SrCaZnBi2 [Cmc21] was studied in GGA-PBEsol, where its E_form equals -0.7 eV atom⁻¹.